First-principles data

crystal; space group; case; functional; remark; harmonic mean of the directional hole effective masses [m0]
W₂MoO₉ (tungsten molybdenum oxide); Cmmm, orthorhombic; -1.6% uniaxial strain along [001]; PBE; doubtful; 1.882